With WC, we obtain for TaNbW2 (#216) (at p = 3 GPa) a density of states within about 0.2 eV of the Fermi level of 0.635 states/eV per atom and a mean Fermi velocity of 7.387 10⁵ m/s. Calculations on K2WCl6 (#225) (-1% isotropic strain within the (001) plane) with DFT (r2SCAN) yield a density of states within about 0.2 eV of the Fermi level of 1.137 states/eV per atom, an energy relative to the unstrained cell of 0.556 meV/atom and a mean in-plane stress, positive in tension of -0.272 GPa. With DFT (LDA), we obtain for a sheet of PdTaNbSe6 a density of states within about 0.2 eV of the Fermi level of 0.193 states/eV per atom. With DFT (r2SCAN), we obtain for Ag3In (#164) (-2.4% isotropic strain within the (0001) plane) (remark: doubtful) a density of states within about 0.2 eV of the Fermi level of 0.240 states/eV per atom and a mean Fermi velocity of 12.93 10⁵ m/s. With DFT-PBEsol, we obtain for CoNi3Ge2Si2 (#6) (uniaxial [010] strain of -3%) a density of states within about 0.2 eV of the Fermi level of 0.293 states/eV per atom, an energy relative to the unstrained cell of 1.311 meV/atom and a uniaxial stress, positive in tension of -1.126 GPa. Calculations on TiGaO3 (#161) with DFT (r2SCAN) yield a density of states within about 0.2 eV of the Fermi level of 0.531 states/eV per atom, a spin polarisation near the Fermi level of 99.99 % and a largest spin moment on one atom of 0.687 μB. With DFT (LDA), we obtain for ThNi2 (#227) a density of states within about 0.2 eV of the Fermi level of 0.934 states/eV per atom. With DFT-PBE, we obtain for Ba2PdO3 (Immm) (remark: doubtful) a density of states within about 0.2 eV of the Fermi level of 0.151 states/eV per atom. With DFT-PBE, we obtain for CuNi7 (#225) a density of states within about 0.2 eV of the Fermi level of 1.435 states/eV per atom, a spin polarisation near the Fermi level of -76.17 % and a largest spin moment on one atom of 0.655 μB. Calculations on WMoGeSi3 (#38) with MS2 yield a density of states within about 0.2 eV of the Fermi level of 0.087 states/eV per atom. Calculations on V2O5 (#139) (lattice parameters set to Ta2O5 values) with DFT-PBE yield a density of states within about 0.2 eV of the Fermi level of 0.389 states/eV per atom. Calculations on La2FeAlO6 (#47) with rev-vdW-DF2 yield a density of states within about 0.2 eV of the Fermi level of 0.278 states/eV per atom and a spin polarisation near the Fermi level of -60.14 %. With DFT-PBE, we obtain for RuNiAl3 (#107) (-1% isotropic strain within the (110) plane) a density of states within about 0.2 eV of the Fermi level of 0.317 states/eV per atom, an energy relative to the unstrained cell of 2.899 meV/atom and a mean in-plane stress, positive in tension of -3.381 GPa. With DFT (LDA), we obtain for Sc3V3Tl2C2 (#115) (+0.5% isotropic strain within the (110) plane) a density of states within about 0.2 eV of the Fermi level of 0.621 states/eV per atom, a spin polarisation near the Fermi level of -5.67 % and a largest spin moment on one atom of 1.167 μB. Calculations on BaTiNi2Sb2 (#160) (uniaxial [0001] strain of +1%) with DFT-PBEsol yield a density of states within about 0.2 eV of the Fermi level of 0.464 states/eV per atom and an energy relative to the unstrained cell of 0.589 meV/atom. With rSCAN, we obtain for FeCoNi2 (#160) a density of states within about 0.2 eV of the Fermi level of 0.913 states/eV per atom, a spin polarisation near the Fermi level of -69.82 % and a largest spin moment on one atom of 3.057 μB.